First-principles data

We ran r2SCAN on Ti$_{8}$CN$_{3}$ in No. 10 and found that its enthalpy of formation is -1.31 eV per atom.